First-principles data

bare a-Al$_2$O$_3$ surface, recoil ejection of O from the surface, outward normal impulse on the oxygen atom, bound to the surface via 3 aluminum neighbors and recessed 0.71 Å from the highest atom, recoil energy 12.44 eV, one trajectory in a 1.11 nm² cell at 0 K by r2SCAN molecular dynamics (remark: a learned potential made the glass) → increase in potential energy at t = 50.77 fs 9.71 eV, increase in potential energy at t = 64.24 fs 9.71 eV
reconstructed clean β-Si$_3$N$_4$(0001), one impact of a neutral 25 eV Ar atom, normally incident, aimed 0.67 Å from N at depth 0.5 Å and 1.64 Å from Si at depth 0.9 Å, substrate temperature 0 K, depths relative to the highest substrate atom, negative above it by r2SCAN molecular dynamics (remark: one trajectory, not a mean) → increase in potential energy at t = 295.5 fs 5.47 eV
bare TiN(100), one impact of a neutral 50 eV Ar atom, incident at 75° from the normal, on a line that passes 1.24 Å from N at the top and 1.97 Å from Ti 0.2 Å below the top, slab at 0 K, depths below the host's highest atom, negative above it by r2SCAN molecular dynamics (remark: one trajectory, not a mean) → increase in potential energy at t = 0.8 fs -0.02 eV, increase in potential energy at t = 5 fs -0.03 eV, increase in potential energy at t = 9.2 fs -0.04 eV, increase in potential energy at t = 13.4 fs -0.04 eV, increase in potential energy at t = 17.6 fs -0.04 eV, increase in potential energy at t = 21.8 fs -0.05 eV
restructured form of amorphous SiO$_2$ with F, one impact of a neutral 50 eV Ar atom, normal impact, line of incidence missing the top F by 0.81 Å and the Si 1.3 Å below the top by 1.47 Å, substrate at 0 K, z measured downward from the highest host atom, z < 0 above by r2SCAN molecular dynamics (remark: the total energy wasn't well conserved; one trajectory, not a mean; a learned potential made the glass) → increase in potential energy at t = 24.6 fs 4.81 eV, increase in potential energy at t = 31.2 fs 6.26 eV, increase in potential energy at t = 67.4 fs 19.07 eV, increase in potential energy at t = 187.8 fs 22.63 eV, increase in potential energy at t = 421.1 fs 13.65 eV, increase in potential energy at t = 670.5 fs 8.69 eV
bare amorphous HfO$_2$ plus 0.8 HCl/nm², recoil ejection of HfCl from the surface, single trajectory, recoil energy 25.37 eV, whole HfCl group kicked along the outward surface normal, 5 Hf–O bonds to the surface, group's Hf atom 2.21 Å below the topmost atom, 1.19 nm² cell, 0 K by r2SCAN molecular dynamics (remark: may be off, as the trajectory didn't conserve energy well; a learned potential made the glass) → increase in potential energy at t = 98.8 fs 12.54 eV, increase in potential energy at t = 118.3 fs 13.34 eV, increase in potential energy at t = 140.8 fs 12.67 eV, increase in potential energy at t = 163.3 fs 14.56 eV, increase in potential energy at t = 188.8 fs 14.81 eV, increase in potential energy at t = 214.3 fs 15.77 eV
bare Cu(111) surface, one impact of a neutral 50 eV Ar atom, normal impact, aim point at in-plane distances of 0.71 and 1.90 Å from two outermost-layer Cu atoms, sample at 0 K, depths referenced to the topmost host atom, negative outward by r2SCAN molecular dynamics (remark: one trajectory, not a mean) → increase in potential energy at t = 495.5 fs 10.86 eV
clean monoclinic ZrO$_2$($\bar{1}$11) surface, recoil ejection of O from the surface, one run with a 13.18 eV kick on the outermost O, 2-fold O-Zr bonded to the surface, 25° from the outward normal at a random open azimuth, 1.33 nm² surface cell at 0 K by r2SCAN molecular dynamics → increase in potential energy at t = 5.11 fs 1.76 eV, increase in potential energy at t = 9.92 fs 3.98 eV, increase in potential energy at t = 16.31 fs 5.85 eV, increase in potential energy at t = 23.44 fs 6.92 eV, increase in potential energy at t = 32.38 fs 7.76 eV, increase in potential energy at t = 44.7 fs 8.57 eV
HF-treated Si(111) (starting termination of one H per top Si, uptake of 3.5 HF per nm²), recoil ejection of H from the surface, single recoil event of 4.511 eV, outermost H knocked outward at 0° to the surface normal, 1 H-Si bond to the substrate, 1.15 nm² supercell at 0 K by r2SCAN molecular dynamics → increase in potential energy at t = 1.87 fs 0.63 eV, increase in potential energy at t = 4.01 fs 1.87 eV, increase in potential energy at t = 6.72 fs 2.95 eV, increase in potential energy at t = 10.25 fs 3.46 eV, increase in potential energy at t = 16.19 fs 3.81 eV
initially bare MgO(100), then modified (O replaced by 2 F: 8.5 per nm²), recoil ejection of MgF4 from the surface, kick along the outward normal to the group MgF4 as a whole with ligands that it shared with its neighbours, which has 1 Mg-O and 6 F-Mg bonds to the surface and whose Mg is outermost, 1.41 nm² cell at 0 K, one trajectory after a recoil of 11.25 eV by r2SCAN molecular dynamics → increase in potential energy at t = 12.87 fs 2.54 eV, increase in potential energy at t = 25.16 fs 4.70 eV, increase in potential energy at t = 42.96 fs 6.72 eV, increase in potential energy at t = 65.77 fs 8.06 eV, increase in potential energy at t = 95.77 fs 8.54 eV, increase in potential energy at t = 146.77 fs 8.84 eV
O-modified Al(110) (2.2 O nm⁻² added to the bare surface), recoil ejection of O from the surface, T = 0 K, cell area A = 0.90 nm², E$_{recoil}$ = 9.691 eV, outward and ⊥ surface, outermost O bound to 3 substrate Al atoms, single trajectory by r2SCAN molecular dynamics → increase in potential energy at t = 56.26 fs 7.64 eV, increase in potential energy at t = 69.23 fs 7.83 eV
initially bare Mo(110), then modified (added H: 14.3 per nm²), recoil ejection of H from the surface, kick along the outward normal to the H atom, which has 3 H-Mo bonds to the surface and is outermost, 0.84 nm² cell at 0 K, one trajectory after a recoil of 3.303 eV by r2SCAN molecular dynamics → increase in potential energy at t = 2.2 fs 0.54 eV, increase in potential energy at t = 4.77 fs 1.59 eV, increase in potential energy at t = 8.28 fs 2.55 eV, increase in potential energy at t = 12.55 fs 2.88 eV, increase in potential energy at t = 21.03 fs 3.07 eV
initially bare W(110), then modified (added H: 3.5 per nm²), recoil ejection of WH from the surface, kick along the outward normal to the group WH as a whole with ligands that it shared with its neighbours, which has 10 W-W and 2 H-W bonds to the surface and whose W lies 1.06 Å below the highest atom, 0.85 nm² cell at 0 K, one trajectory after a recoil of 10.88 eV by r2SCAN molecular dynamics → increase in potential energy at t = 16.19 fs 1.18 eV, increase in potential energy at t = 31.59 fs 2.64 eV, increase in potential energy at t = 51.39 fs 4.46 eV, increase in potential energy at t = 71.19 fs 6.19 eV, increase in potential energy at t = 97.04 fs 7.74 eV, increase in potential energy at t = 131.55 fs 9.05 eV
bare Ru(0001) surface, one impact of a neutral 35 eV Ar atom, normal incidence, impact parameters 0.77 Å to top-layer Ru and 1.30 Å to Ru at depth 2.0 Å, slab at 0 K, depth measured from the topmost host atom, positive inward by r2SCAN molecular dynamics (remark: one trajectory, not a mean) → increase in potential energy at t = 29.5 fs 12.53 eV, increase in potential energy at t = 38.6 fs 13.59 eV, increase in potential energy at t = 56.1 fs 8.97 eV, increase in potential energy at t = 64 fs 9.57 eV, increase in potential energy at t = 71.7 fs 11.66 eV, increase in potential energy at t = 87.1 fs 12.12 eV
GaN(0001) at an Cl coverage of 3/4 relative to the outermost Ga atoms, one impact of a neutral 15 eV Ar atom, normal impact, aimed 0.1 Å from the top Ga atom, perpendicular distances of the path 1.78 Å to Cl 1.8 Å above the top and 1.85 Å to Cl 1.8 Å above the top, slab temperature 0 K, depth zero at the host's highest atom, positive into the slab, negative above by r2SCAN molecular dynamics (remark: one trajectory, not a mean) → increase in potential energy at t = 1.3 fs -0.03 eV, increase in potential energy at t = 8.9 fs 0.08 eV, increase in potential energy at t = 16.6 fs 0.87 eV, increase in potential energy at t = 24.8 fs 3.63 eV, increase in potential energy at t = 30.4 fs 5.72 eV, increase in potential energy at t = 34.6 fs 6.12 eV
Si0.5Ge0.5(100)-(2×1), with one H on each dimer atom, one impact of a neutral 25 eV Ar atom, incident along the normal, aimed at a point 0.1 Å from the highest Si atom, on a line that passes 0.50 Å from H 1.4 Å above the top and 0.10 Å from Si at the top, slab at 0 K, depths below the host's highest atom, negative above it by r2SCAN molecular dynamics (remark: one trajectory, not a mean) → increase in potential energy at t = 446.6 fs 11.61 eV
initially clean asymmetric-dimer Ge(100)-p(2×2) with O added to a coverage of 0.8 × 10¹⁴ atoms/cm², recoil ejection of Ge from the surface, one trajectory following a 6.258 eV push of Ge directly away from the surface along its normal, 2 Ge-Ge and 1 Ge-O bonds holding it, 0.07 Å beneath the uppermost atom, 1.28 nm² cell at 0 K by r2SCAN molecular dynamics → increase in potential energy at t = 163.88 fs 3.74 eV, increase in potential energy at t = 208.88 fs 3.71 eV